When a neutral Zr vacancy in HfZr2N3 [I4/mmm] (30-atom cell) is calculated with PBEsol, the average outward displacement of the defect's nearest neighbors is 0.076 Å and the maximum atomic displacement in the host lattice is 0.119 Å.
We ran r2SCAN on the neutral yttrium vacancy in cubic YTh₃ [No. 221] (simulation box of 32 atoms) and found that its average outward displacement of the defect's nearest neighbors is -0.075 Å and its maximum atomic displacement in the host lattice is 0.075 Å.
We ran PBEsol on neutral antisite silicon on the germanium sublattice in monoclinic SiGe [No. 12] (-1% biaxial strain in the (112̄0) plane (cubic {110}), 36-atom supercell) and found that its average outward displacement of the defect's nearest neighbors is -0.038 Å and its maximum atomic displacement in the host lattice is 0.040 Å.
We ran PBEsol on the neutral nitrogen vacancy (site 2 of 2) in beta-germanium(IV) nitride [No. 176] (simulation box of 28 atoms) and found that its average outward displacement of the defect's nearest neighbors is -0.089 Å and its maximum atomic displacement in the host lattice is 0.109 Å.
When a neutral Zr vacancy (site 2 of 2) in HfZr3O8 [Pmm2] (24-atom cell) is calculated with PBE, the average outward displacement of the defect's nearest neighbors is 0.542 Å and the maximum atomic displacement in the host lattice is 1.287 Å.
We ran r2SCAN on the neutral silicon vacancy (site 1 of 2) in kyanite (Al₂SiO₅) (simulation box of 32 atoms) and found that its average outward displacement of the defect's nearest neighbors is 0.147 Å and its maximum atomic displacement in the host lattice is 0.238 Å.
When the neutral potassium vacancy (next to 3 Br and 3 Cl) in hexagonal K₃Cl₂Br [No. 187] (simulation box of 24 atoms) is calculated with PBE, the average outward displacement of the defect's nearest neighbors is 0.157 Å and the maximum atomic displacement in the host lattice is 0.356 Å.
When the neutral cadmium vacancy (site 5 of 6) in monoclinic Cd₃SSe₂ [No. 8] (simulation box of 24 atoms) is calculated with PBEsol, the average outward displacement of the defect's nearest neighbors is -0.221 Å and the maximum atomic displacement in the host lattice is 0.262 Å.
When the neutral titanium vacancy in LiNbO3-type TiFeO₃ (simulation box of 40 atoms) is calculated with PBE, the average outward displacement of the defect's nearest neighbors is 0.197 Å and the maximum atomic displacement in the host lattice is 0.269 Å.
We ran PBE on neutral antisite tantalum on the niobium sublattice in trigonal TaNbC [No. 156] (simulation box of 27 atoms) and found that its average outward displacement of the defect's nearest neighbors is -0.007 Å and its maximum atomic displacement in the host lattice is 0.007 Å.
When neutral antisite zinc on the scandium sublattice in orthorhombic ScZnAlO₄ [No. 74] (simulation box of 28 atoms) is calculated with LDA, the average outward displacement of the defect's nearest neighbors is -0.023 Å and the maximum atomic displacement in the host lattice is 0.030 Å.
When the neutral niobium vacancy (site 5 of 5) in monoclinic Nb₅C₂N₃ [No. 8] (simulation box of 30 atoms) is calculated with r2SCAN, the average outward displacement of the defect's nearest neighbors is 0.163 Å and the maximum atomic displacement in the host lattice is 0.198 Å.
We ran PBEsol on a neutral P-on-As antisite (site 4 of 4) in Ga5PAs4 [Cm] (30-atom cell) and found that its average outward displacement of the defect's nearest neighbors is -0.066 Å and its maximum atomic displacement in the host lattice is 0.067 Å.
When a neutral lithium vacancy in rhombohedral lithium metal [No. 166] (biaxially strained by +2% in the (111) plane, cell of 36 atoms) is calculated with PBEsol, the average outward displacement of the defect's nearest neighbors is -0.040 Å and the maximum atomic displacement in the host lattice is 0.078 Å.
When a neutral Ga vacancy in InGaPSb [R3m] (28-atom cell) is calculated with PBEsol, the average outward displacement of the defect's nearest neighbors is -0.513 Å and the maximum atomic displacement in the host lattice is 2.263 Å.
When the neutral oxygen vacancy (next to 2 W) in tetragonal WReO₆ [No. 123] (simulation box of 32 atoms) is calculated with PBE, the average outward displacement of the defect's nearest neighbors is 0.090 Å and the maximum atomic displacement in the host lattice is 0.148 Å.
When neutral antisite zirconium on the hafnium sublattice (site 2 of 2) in monoclinic HfZrS₂Te₂ [No. 6] (simulation box of 24 atoms) is calculated with PBE+D3(BJ), the average outward displacement of the defect's nearest neighbors is 0.033 Å and the maximum atomic displacement in the host lattice is 0.036 Å.
When the neutral oxygen vacancy in O3-NaScO₂ (simulation box of 28 atoms) is calculated with PBEsol, the average outward displacement of the defect's nearest neighbors is 0.052 Å and the maximum atomic displacement in the host lattice is 0.053 Å.
We ran PBE on a neutral Al vacancy in Sc3Al2N5 [R-3m] (40-atom cell) and found that its average outward displacement of the defect's nearest neighbors is 0.115 Å and its maximum atomic displacement in the host lattice is 0.117 Å.
When a neutral Mo-on-W antisite in WMoSe4 [P-6m2] (under +3% of biaxial strain in the (0001) plane, 24-atom cell) is calculated with PBE+D3(BJ), the average outward displacement of the defect's nearest neighbors is -0.001 Å and the maximum atomic displacement in the host lattice is 0.007 Å.
When the neutral gallium vacancy (6-fold site) in triclinic GaAlO₃ [No. 1] (simulation box of 30 atoms) is calculated with PBEsol, the average outward displacement of the defect's nearest neighbors is 0.158 Å and the maximum atomic displacement in the host lattice is 0.323 Å.
When neutral antisite phosphorus on the gallium sublattice (next to 1 Ga and 3 P) in CuPt-ordered Ga₂PAs (simulation box of 28 atoms) is calculated with PBE, the average outward displacement of the defect's nearest neighbors is 0.033 Å and the maximum atomic displacement in the host lattice is 0.143 Å.
We ran PBE on a neutral C-on-N antisite (site 1 of 2) in Ti4CN3 [Cmmm] (32-atom cell) and found that its average outward displacement of the defect's nearest neighbors is -0.017 Å and its maximum atomic displacement in the host lattice is 0.033 Å.
When neutral antisite scandium on the lithium sublattice (4-fold site) in trigonal LiScS₂ [No. 156] (simulation box of 36 atoms) is calculated with PBE+D3(BJ), the average outward displacement of the defect's nearest neighbors is 0.063 Å and the maximum atomic displacement in the host lattice is 0.390 Å.
We ran r2SCAN on a neutral C vacancy (site 1 of 3) in Si6C5Ge [Pmm2] (48-atom cell) and found that its average outward displacement of the defect's nearest neighbors is -0.182 Å and its maximum atomic displacement in the host lattice is 0.786 Å.
We ran LDA on a neutral O vacancy in akimotoite (MgSiO3) [R-3] (40-atom cell) and found that its average outward displacement of the defect's nearest neighbors is -0.057 Å and its maximum atomic displacement in the host lattice is 0.166 Å.
We ran r2SCAN on the neutral aluminum vacancy (6-fold site) in rhombohedral Mg₃Al₂O₆ [No. 160] (simulation box of 44 atoms) and found that its average outward displacement of the defect's nearest neighbors is 0.276 Å and its maximum atomic displacement in the host lattice is 0.299 Å.
When the neutral lithium vacancy in rhombohedral NaLiNb₂O₆ [No. 146] (simulation box of 40 atoms) is calculated with PBE, the average outward displacement of the defect's nearest neighbors is 0.121 Å and the maximum atomic displacement in the host lattice is 0.160 Å.
When the neutral cadmium vacancy (site 4 of 4) in trigonal Cd₄SeTe₃ [No. 156] (simulation box of 32 atoms) is calculated with PBEsol, the average outward displacement of the defect's nearest neighbors is -0.275 Å and the maximum atomic displacement in the host lattice is 0.334 Å.
We ran PBEsol on the neutral gallium vacancy (site 2 of 6) in triclinic Ga₆AlAs₆Sb [No. 1] (simulation box of 28 atoms) and found that its average outward displacement of the defect's nearest neighbors is -0.282 Å and its maximum atomic displacement in the host lattice is 0.331 Å.
We ran PBE on neutral antisite antimony on the arsenic sublattice in orthorhombic Ga₂AlAsSb₂ [No. 44] (simulation box of 30 atoms) and found that its average outward displacement of the defect's nearest neighbors is 0.146 Å and its maximum atomic displacement in the host lattice is 0.162 Å.
We ran r²SCAN+D3(BJ) on a neutral Se vacancy (next to 1 Se and 1 Te) in TeSe [P2] (24-atom cell) and found that its average outward displacement of the defect's nearest neighbors is -0.081 Å and its maximum atomic displacement in the host lattice is 0.273 Å.